DFT (r2SCAN) run on amorphous indium gallium oxide with an atomic In:Ga ratio of 2:1, In atom (bonded to 6 O; 3.82 Å from the defect) at interstitial H (charge -1; as a hydroxyl; nearest metals In at 2.6 Å, In at 2.6 Å, Ga at 2.8 Å, Ga at 2.9 Å and In at 2.9 Å) (remark: not checked against measurements; a learned potential made the glass; it may ionize in a larger cell; metals trap two of the electrons, and in HSE06 such forms are almost never as stable as charge +1; includes a lasting rearrangement of the glass; without the cell's charged background, about 0.2 eV higher per unit of positive charge; with the core hole its sign may differ) finished: initial-state In 1s core-level shift (CLS) from the mean In binding energy in the defect-free film = -0.13 eV, In 1s binding energy shift in the initial-state approximation, relative to the same atom without the defect = -0.18 eV
DFT (r2SCAN) run on amorphous In-Ga-Zn oxide (In:Ga:Zn = 3:2:1), In atom (bonded to 5 O; to 6 O without the defect; 2.33 Å from the defect) at an O vacancy holding two H (charge +2; as one H on metal and a hydroxyl; the missing O was bonded to 2 In and 2 Ga; nearest metals Ga at 1.7 Å, In at 2.3 Å, In at 2.4 Å, Ga at 2.6 Å and In at 3.5 Å) (remark: not checked against measurements; a learned potential made the glass; without the cell's charged background, about 0.2 eV higher per unit of positive charge; with the core hole its sign may differ) finished: initial-state In 1s core-level shift (CLS) from the mean In binding energy in the defect-free film = 0.41 eV, In 1s binding energy shift in the initial-state approximation, relative to the same atom without the defect = 0.35 eV
DFT (r2SCAN) run on amorphous indium gallium zinc oxide with an atomic ratio of In:Ga:Zn = 1:4:1, In atom (bonded to 5 O; to 6 O without the defect; 2.70 Å from the defect) at an O vacancy (charge 0; the missing O was bonded to 3 In and 1 Ga; nearest metals Ga at 1.6 Å, In at 1.8 Å, In at 2.6 Å, In at 2.7 Å and Ga at 3.2 Å) (remark: not checked against measurements; a learned potential made the glass; with the core hole its sign may differ) finished: initial-state In 1s core-level shift (CLS) from the mean In binding energy in the defect-free film = 0.33 eV, In 1s binding energy shift in the initial-state approximation, relative to the same atom without the defect = 0.35 eV
DFT (r2SCAN) run on amorphous indium gallium zinc oxide with an atomic ratio of In:Ga:Zn = 2:1:3, In atom (bonded to 6 O; 3.10 Å from the defect) at an O vacancy (charge +2; the missing O was bonded to 1 In and 3 Zn; nearest metals Zn at 1.9 Å, Zn at 2.1 Å, In at 2.5 Å, Zn at 2.6 Å and Zn at 3.1 Å) (remark: not checked against measurements; a learned potential made the glass; without the cell's charged background, about 0.2 eV higher per unit of positive charge; with the core hole its sign may differ) finished: initial-state In 1s core-level shift (CLS) from the mean In binding energy in the defect-free film = -0.18 eV, In 1s binding energy shift in the initial-state approximation, relative to the same atom without the defect = -0.24 eV
DFT (r2SCAN) run on amorphous indium gallium zinc oxide with an atomic ratio of In:Ga:Zn = 3:1:1, In atom (bonded to 5 O; 3.90 Å from the defect) at an O vacancy holding two H (charge 0; as two H on metals; the missing O was bonded to 2 In and 1 Ga; nearest metals In at 1.8 Å, Ga at 2.0 Å, In at 2.9 Å, Zn at 3.1 Å and In at 3.3 Å) (remark: not checked against measurements; a learned potential made the glass; includes a lasting rearrangement of the glass; with the core hole its sign may differ) finished: initial-state In 1s core-level shift (CLS) from the mean In binding energy in the defect-free film = 0.23 eV, In 1s binding energy shift in the initial-state approximation, relative to the same atom without the defect = -0.15 eV
DFT (r2SCAN) run on amorphous indium gallium oxide with an atomic In:Ga ratio of 3:1, In atom (bonded to 6 O; 3.64 Å from the defect) at an O vacancy (charge +2; the missing O was bonded to 3 In and 1 Ga; nearest metals In at 2.1 Å, In at 2.2 Å, In at 2.6 Å, Ga at 2.6 Å and In at 3.6 Å) (remark: not checked against measurements; a learned potential made the glass; without the cell's charged background, about 0.2 eV higher per unit of positive charge; with the core hole its sign may differ) finished: initial-state In 1s core-level shift (CLS) from the mean In binding energy in the defect-free film = -0.17 eV, In 1s binding energy shift in the initial-state approximation, relative to the same atom without the defect = 0.12 eV
DFT (r2SCAN) run on amorphous In-Ga oxide (In:Ga = 1:2), In atom (with a share of the trapped electrons; neighbours O at 2.22, 2.24, 2.25 and 2.31 Å; nearest metal Ga at 2.75 Å; 1.69 Å from the defect) at an O vacancy holding one H (charge -1; as H on metal; the missing O was bonded to 1 In and 2 Ga; nearest metals Ga at 1.6 Å, In at 1.7 Å, Ga at 2.1 Å, Ga at 3.2 Å and Ga at 3.8 Å) (remark: not checked against measurements; a learned potential made the glass; metals trap two of the electrons, and in HSE06 such forms are almost never as stable as charge +1; without the cell's charged background, about 0.2 eV higher per unit of positive charge; with the core hole its sign may differ) finished: initial-state In 1s core-level shift (CLS) from the mean In binding energy in the defect-free film = 0.17 eV, In 1s binding energy shift in the initial-state approximation, relative to the same atom without the defect = -0.24 eV
DFT (r2SCAN) run on amorphous In-Ga oxide (In:Ga = 1:5), In atom (with a share of the trapped electrons; neighbours O at 2.12, 2.13, 2.13 and 2.51 Å; nearest metal Ga at 2.53 Å; 3.01 Å from the defect) at interstitial H (charge -1; as a hydroxyl; nearest metals Ga at 2.2 Å, Ga at 2.4 Å, In at 2.7 Å, In at 3.0 Å and Ga at 3.2 Å) (remark: not checked against measurements; a learned potential made the glass; metals trap two of the electrons, and in HSE06 such forms are almost never as stable as charge +1; includes a lasting rearrangement of the glass; without the cell's charged background, about 0.2 eV higher per unit of positive charge; with the core hole its sign may differ) finished: initial-state In 1s core-level shift (CLS) from the mean In binding energy in the defect-free film = 0.32 eV, In 1s binding energy shift in the initial-state approximation, relative to the same atom without the defect = -0.09 eV
DFT (r2SCAN) run on amorphous indium zinc oxide with an atomic In:Zn ratio of 2:1, In atom (bonded to 5 O and 1 H; to 4 O without the defect; 1.89 Å from the defect) at an O vacancy holding two H (charge 0; as two H on metals; the missing O was bonded to 2 In and 2 Zn; nearest metals Zn at 2.1 Å, In at 2.3 Å, In at 2.5 Å, In at 3.0 Å and Zn at 3.3 Å) (remark: not checked against measurements; a learned potential made the glass; includes a lasting rearrangement of the glass; with the core hole its sign may differ) finished: initial-state In 1s core-level shift (CLS) from the mean In binding energy in the defect-free film = 0.06 eV, In 1s binding energy shift in the initial-state approximation, relative to the same atom without the defect = -0.23 eV
DFT (r2SCAN) run on amorphous indium zinc oxide with an atomic In:Zn ratio of 1:5, In atom (bonded to 5 O; 3.68 Å from the defect) at an O vacancy holding one H (charge +1; as H on metal; the missing O was bonded to 4 Zn; nearest metals Zn at 1.9 Å, Zn at 2.0 Å, Zn at 2.1 Å, Zn at 3.1 Å and Zn at 3.1 Å) (remark: not checked against measurements; a learned potential made the glass; without the cell's charged background, about 0.2 eV higher per unit of positive charge; with the core hole its sign may differ) finished: initial-state In 1s core-level shift (CLS) from the mean In binding energy in the defect-free film = 0.12 eV, In 1s binding energy shift in the initial-state approximation, relative to the same atom without the defect = -0.14 eV
DFT (r2SCAN) run on amorphous indium zinc oxide with an atomic In:Zn ratio of 1:3, In atom (bonded to 6 O; to 5 O without the defect; 2.75 Å from the defect) at interstitial H (charge -1; as a hydroxyl; nearest metals Zn at 2.4 Å, Zn at 2.7 Å, Zn at 2.7 Å, In at 2.8 Å and In at 2.9 Å) (remark: not checked against measurements; a learned potential made the glass; it may ionize in a larger cell; metals trap two of the electrons, and in HSE06 such forms are almost never as stable as charge +1; includes a lasting rearrangement of the glass; without the cell's charged background, about 0.2 eV higher per unit of positive charge; with the core hole its sign may differ) finished: initial-state In 1s core-level shift (CLS) from the mean In binding energy in the defect-free film = -0.19 eV, In 1s binding energy shift in the initial-state approximation, relative to the same atom without the defect = -0.28 eV
DFT (r2SCAN) run on am-In₂O₃, In atom (bonded to 4 O; 3.09 Å from the defect) at interstitial H (charge +1; as a hydroxyl; nearest metals In at 2.6 Å, In at 2.7 Å, In at 3.1 Å, In at 3.3 Å and In at 3.4 Å) (remark: not checked against measurements; a learned potential made the glass; includes a lasting rearrangement of the glass; without the cell's charged background, about 0.2 eV higher per unit of positive charge; with the core hole its sign may differ) finished: initial-state In 1s core-level shift (CLS) from the mean In binding energy in the defect-free film = 0.21 eV, In 1s binding energy shift in the initial-state approximation, relative to the same atom without the defect = -0.13 eV
DFT (r2SCAN) run on amorphous indium zinc oxide with an atomic In:Zn ratio of 1:2, In atom (bonded to 6 O; 3.98 Å from the defect) at an O vacancy holding one H (charge -1; as H on metal; the missing O was bonded to 5 Zn; nearest metals Zn at 1.8 Å, Zn at 1.9 Å, Zn at 2.1 Å, Zn at 2.2 Å and Zn at 2.3 Å) (remark: not checked against measurements; a learned potential made the glass; it may ionize in a larger cell; metals trap two of the electrons, and in HSE06 such forms are almost never as stable as charge +1; without the cell's charged background, about 0.2 eV higher per unit of positive charge; with the core hole its sign may differ) finished: initial-state In 1s core-level shift (CLS) from the mean In binding energy in the defect-free film = 0.23 eV, In 1s binding energy shift in the initial-state approximation, relative to the same atom without the defect = 0.03 eV
DFT (r2SCAN) run on amorphous indium zinc oxide with an atomic In:Zn ratio of 5:1, In atom (bonded to 6 O; 2.16 Å from the defect) at an O vacancy with one H 4.1 Å away (charge +1; as H on metal; the missing O was bonded to 4 In; the metals nearest to the vacant site are In at 2.2 Å, In at 2.3 Å, In at 2.5 Å, In at 2.7 Å and Zn at 2.9 Å) (remark: not checked against measurements; a learned potential made the glass; without the cell's charged background, about 0.2 eV higher per unit of positive charge; with the core hole its sign may differ) finished: initial-state In 1s core-level shift (CLS) from the mean In binding energy in the defect-free film = 0.17 eV, In 1s binding energy shift in the initial-state approximation, relative to the same atom without the defect = 0.33 eV
DFT (r2SCAN) run on amorphous In-Ga-Zn oxide (In:Ga:Zn = 10:1:1), In atom (bonded to 5 O; 3.80 Å from the defect) at an O vacancy holding two H (charge 0; as two H on metals; the missing O was bonded to 2 Ga and 1 Zn; nearest metals Ga at 1.6 Å, Ga at 2.1 Å, Zn at 2.1 Å, Ga at 3.2 Å and In at 3.5 Å) (remark: not checked against measurements; a learned potential made the glass; includes a lasting rearrangement of the glass; with the core hole its sign may differ) finished: initial-state In 1s core-level shift (CLS) from the mean In binding energy in the defect-free film = 0.10 eV, In 1s binding energy shift in the initial-state approximation, relative to the same atom without the defect = -0.16 eV
DFT (r2SCAN) run on amorphous In-Ga-Zn oxide (In:Ga:Zn = 4:1:1), In atom (bonded to 6 O; to 5 O without the defect; 2.69 Å from the defect) at interstitial H (charge -1; as a hydroxyl; nearest metals Zn at 2.5 Å, In at 2.5 Å, In at 2.7 Å, In at 2.8 Å and In at 3.0 Å) (remark: not checked against measurements; a learned potential made the glass; metals trap two of the electrons, and in HSE06 such forms are almost never as stable as charge +1; includes a lasting rearrangement of the glass; without the cell's charged background, about 0.2 eV higher per unit of positive charge; with the core hole its sign may differ) finished: initial-state In 1s core-level shift (CLS) from the mean In binding energy in the defect-free film = -0.17 eV, In 1s binding energy shift in the initial-state approximation, relative to the same atom without the defect = -0.22 eV
DFT (r2SCAN) run on amorphous In-Ga-Zn oxide (In:Ga:Zn = 5:1:6), In atom (bonded to 5 O; 3.27 Å from the defect) at interstitial H (charge -1; as H on metal; nearest metals Zn at 1.6 Å, In at 2.0 Å, In at 3.3 Å, In at 3.3 Å and Zn at 3.4 Å) (remark: not checked against measurements; a learned potential made the glass; usually not the lowest form at this charge; without the cell's charged background, about 0.2 eV higher per unit of positive charge; with the core hole its sign may differ) finished: initial-state In 1s core-level shift (CLS) from the mean In binding energy in the defect-free film = -0.10 eV, In 1s binding energy shift in the initial-state approximation, relative to the same atom without the defect = 0.11 eV
DFT (r2SCAN) run on amorphous indium gallium zinc oxide with an atomic ratio of In:Ga:Zn = 4:2:3, In atom (bonded to 5 O; 3.54 Å from the defect) at an O vacancy (charge 0; the missing O was bonded to 1 In, 1 Ga and 1 Zn; nearest metals Ga at 1.7 Å, Zn at 1.9 Å, In at 2.4 Å, Zn at 3.0 Å and Zn at 3.5 Å) (remark: not checked against measurements; a learned potential made the glass; with the core hole its sign may differ) finished: initial-state In 1s core-level shift (CLS) from the mean In binding energy in the defect-free film = -0.15 eV, In 1s binding energy shift in the initial-state approximation, relative to the same atom without the defect = -0.04 eV
DFT (r2SCAN) run on amorphous indium zinc oxide with an atomic In:Zn ratio of 1:1, In atom (bonded to 5 O; 2.68 Å from the defect) at interstitial H (charge -1; as H on metal; nearest metals Zn at 1.6 Å, In at 2.0 Å, In at 2.7 Å, Zn at 2.7 Å and Zn at 2.8 Å) (remark: not checked against measurements; a learned potential made the glass; usually not the lowest form at this charge; includes a lasting rearrangement of the glass; without the cell's charged background, about 0.2 eV higher per unit of positive charge; with the core hole its sign may differ) finished: initial-state In 1s core-level shift (CLS) from the mean In binding energy in the defect-free film = 0.03 eV, In 1s binding energy shift in the initial-state approximation, relative to the same atom without the defect = 0.05 eV
DFT (r2SCAN) run on amorphous In-Ga-Zn oxide (In:Ga:Zn = 3:1:2), In atom (neighbours O at 2.08, 2.17, 2.18, 2.24 and 2.26 Å; H at 1.96 Å; nearest metal In at 3.16 Å; 1.96 Å from the defect) at an O vacancy holding two H (charge +2; as one H on metal and a hydroxyl; the missing O was bonded to 4 In; nearest metals In at 2.1 Å, In at 2.3 Å, In at 2.3 Å, In at 2.6 Å and Ga at 3.5 Å) (remark: not checked against measurements; a learned potential made the glass; without the cell's charged background, about 0.2 eV higher per unit of positive charge; with the core hole its sign may differ) finished: initial-state In 1s core-level shift (CLS) from the mean In binding energy in the defect-free film = 0.04 eV, In 1s binding energy shift in the initial-state approximation, relative to the same atom without the defect = -0.06 eV
DFT (r2SCAN) run on amorphous indium gallium zinc oxide with an atomic ratio of In:Ga:Zn = 2:1:2, In atom (with a share of the trapped electrons; neighbours O at 2.10, 2.14, 2.15 and 2.24 Å; nearest metal Zn at 2.85 Å; 4.5 Å from the defect) at interstitial H (charge -1; as a hydroxyl; nearest metals In at 2.6 Å, Zn at 2.6 Å, Zn at 2.6 Å, In at 2.7 Å and In at 2.8 Å) (remark: not checked against measurements; a learned potential made the glass; it may ionize in a larger cell; metals trap two of the electrons, and in HSE06 such forms are almost never as stable as charge +1; without the cell's charged background, about 0.2 eV higher per unit of positive charge; with the core hole its sign may differ) finished: initial-state In 1s core-level shift (CLS) from the mean In binding energy in the defect-free film = -0.39 eV, In 1s binding energy shift in the initial-state approximation, relative to the same atom without the defect = -0.15 eV
DFT (r2SCAN) run on amorphous In-Ga-Zn oxide (In:Ga:Zn = 1:3:6), In atom (bonded to 5 O; 3.53 Å from the defect) at an O vacancy holding one H (charge +1; as H on metal; the missing O was bonded to 1 Ga and 3 Zn; nearest metals Ga at 1.7 Å, Zn at 2.0 Å, Zn at 2.1 Å, Zn at 2.6 Å and Zn at 3.4 Å) (remark: not checked against measurements; a learned potential made the glass; without the cell's charged background, about 0.2 eV higher per unit of positive charge; with the core hole its sign may differ) finished: initial-state In 1s core-level shift (CLS) from the mean In binding energy in the defect-free film = -0.02 eV, In 1s binding energy shift in the initial-state approximation, relative to the same atom without the defect = 0.03 eV
DFT (r2SCAN) run on amorphous InGaZnO₄ with a low mass density of 4.75 g cm⁻³, In atom (bonded to 4 O; to 5 O without the defect; 3.68 Å from the defect) at interstitial H (charge +1; as a hydroxyl; nearest metals Ga at 2.4 Å, Zn at 2.6 Å, In at 2.7 Å, Ga at 3.2 Å and Zn at 3.3 Å) (remark: not checked against measurements; a learned potential made the glass; includes a lasting rearrangement of the glass; without the cell's charged background, about 0.2 eV higher per unit of positive charge; with the core hole its sign may differ) finished: initial-state In 1s core-level shift (CLS) from the mean In binding energy in the defect-free film = 0.75 eV, In 1s binding energy shift in the initial-state approximation, relative to the same atom without the defect = 1.14 eV
DFT (r2SCAN) run on amorphous indium gallium zinc oxide with an atomic ratio of In:Ga:Zn = 1:2:1, In atom (bonded to 5 O; 3.29 Å from the defect) at an O vacancy holding one H (charge +1; as H on metal; the missing O was bonded to 2 In, 1 Ga and 1 Zn; nearest metals Zn at 2.0 Å, In at 2.2 Å, In at 2.3 Å, Ga at 2.5 Å and In at 3.3 Å) (remark: not checked against measurements; a learned potential made the glass; without the cell's charged background, about 0.2 eV higher per unit of positive charge; with the core hole its sign may differ) finished: initial-state In 1s core-level shift (CLS) from the mean In binding energy in the defect-free film = 0.31 eV, In 1s binding energy shift in the initial-state approximation, relative to the same atom without the defect = 0.17 eV
DFT (r2SCAN) run on amorphous indium gallium zinc oxide with an atomic ratio of In:Ga:Zn = 2:1:1, In atom (bonded to 5 O; 3.76 Å from the defect) at an O vacancy with one H 2.1 Å away (charge -1; as H on metal; the missing O was bonded to 2 Ga and 1 Zn; the metals nearest to the vacant site are Ga at 1.6 Å, Zn at 1.9 Å, Ga at 1.9 Å, Ga at 2.7 Å and Zn at 3.4 Å) (remark: not checked against measurements; a learned potential made the glass; it may ionize in a larger cell; metals trap two of the electrons, and in HSE06 such forms are almost never as stable as charge +1; without the cell's charged background, about 0.2 eV higher per unit of positive charge; with the core hole its sign may differ) finished: initial-state In 1s core-level shift (CLS) from the mean In binding energy in the defect-free film = 0.31 eV, In 1s binding energy shift in the initial-state approximation, relative to the same atom without the defect = 0.03 eV